Simulation summary

Crystal & Space group & System & Theory & Energy relative to the unstrained cell [meV/atom] & Uniaxial stress, positive in tension [GPa] \\
\hline
intermetallic TiW & Pm$\bar{3}$m & uniaxial strain ε = -1.2% along [111] & SevenNet-0 (machine-learned potential) & 0.874 & -1.492 \\